RbIBr2 (space group P63/mmc); SCAN (remark: doubtful); hole mass (harmonic mean over directions): 2.047 m_e